Calculated properties

titanium vanadium aluminum carbide (TiV4AlC2) in P-6m2
functional: WC
calculated band gap: 0.0 eV

Fr4Na4TeSe3 in I4mm
functional: r²SCAN+D4
remark: doubtful: it includes the strain energy of another functional's geometry
formation energy: -1.3 eV per atom

PtZnAu2 in I4/mmm
functional: r²SCAN
formation energy: -0.2 eV per atom

V6PtSi in Pm-3
functional: LDA
longitudinal speed of sound in a polycrystal: 6.674 km/s
transverse speed of sound in a polycrystal: 3.569 km/s
elastic Debye temperature: 508.8 K

zirconium titanium carbide (Zr2TiC) in P-6m2
functional: HSE06
formation energy: -0.5 eV per atom

As1 Mn1 O1 Sc1 in P4/nmm
functional: CHGNet 0.3.0 (machine-learned potential)
remark: without LO-TO splitting
highest zone-center phonon: 472 cm⁻¹

MnP-type platinum monogermanide, -1.5% equibiaxial strain in (100)
functional: vdW-DF2
density of states within about 0.2 eV of the Fermi level: 0.338 states/eV per atom
energy relative to the unstrained cell: 2.547 meV/atom
mean in-plane stress, positive in tension: -1.601 GPa

zirconium niobium carbide (ZrNb2C2) in R-3m
functional: HSE06
remark: doubtful: it includes the strain energy of another functional's geometry
formation energy: -0.8 eV per atom